According to r²SCAN, PbBiCu4FeS6 (Pmc21) has an electron effective mass m_n* (density of states) of 7.3 m₀, a N_C (300 K) of 5e+20 cm⁻³, a gap to the next-higher conduction band in the same spin channel of 0.00 eV, an effective mass of holes of 1.8 m₀, a hole DOS mass m_dh of 1.7 m₀ and an effective density of states in the valence band at room temperature of 5.5e+19 cm⁻³.
According to r2SCAN+rVV10, Na2HgOCl2 (Cmcm) has an electron effective mass m_n* (density of states) of 0.71 m₀, a N_C (300 K) of 1.5e+19 cm⁻³, an energy separation to the next conduction band of 2.39 eV, an effective mass of holes of 5.7 m₀, a hole DOS mass m_dh of 11 m₀ and an effective density of states in the valence band at room temperature of 9.7e+20 cm⁻³.
According to r²SCAN, SrMgF₄ (#63) has an electron effective mass m_n* (density of states) of 0.58 m₀, a N_C (300 K) of 1.1e+19 cm⁻³, an energy separation to the next conduction band of 2.22 eV, an effective mass of holes of 8.6 m₀, a hole DOS mass m_dh of 17 m₀ and an effective density of states in the valence band at room temperature of 1.8e+21 cm⁻³.
At the r²SCAN level, NaB₁₅ (#24) shows an electron effective mass m_n* (density of states) of 1.4 m₀, a N_C (300 K) of 4.1e+19 cm⁻³, an energy separation to the next conduction band of 1.25 eV, an effective mass of holes of 0.81 m₀, a hole DOS mass m_dh of 1.3 m₀ and an effective density of states in the valence band at room temperature of 3.7e+19 cm⁻³.